Simulation summary

r2SCAN gives Be26HgSe27 in F-43m, no. 216 an energy of formation of -0.90 eV/atom.
r2SCAN gives MgHf3Pt2 in Pmc21 an energy of formation of -0.82 eV/atom.
r2SCAN gives MoBa2O3F4 in Cc, no. 9 an energy of formation of -3.37 eV/atom.
r2SCAN+rVV10 gives huanghoite (BaCeC2O6F) an energy of formation of -2.74 eV/atom.
r2SCAN gives AuAg4Li4 in I4/mmm, no. 139 an energy of formation of -0.23 eV/atom.
r2SCAN gives MoBi16Y15O48 in R3, no. 146 an energy of formation of -2.46 eV/atom.
r2SCAN+U gives AlMnSiO5 in Pnma, no. 62 an energy of formation of -2.85 eV/atom.
r2SCAN+rVV10 gives PdCa3As2 in Pnma, no. 62 an energy of formation of -1.22 eV/atom.
r2SCAN+rVV10 predicts that In5PtTb in P4/mmm, no. 123 has an energy of formation of -0.56 eV/atom.
r2SCAN+rVV10 gives Ca2Cl3F in Ibam, no. 72 an energy of formation of -3.14 eV/atom.
r2SCAN gives matsubaraite (Ti5Sr4Si4O22) in C2/m, no. 12 an energy of formation of -3.31 eV/atom.
r2SCAN predicts that W2Al3Ge in P1 has an energy of formation of -0.09 eV/atom.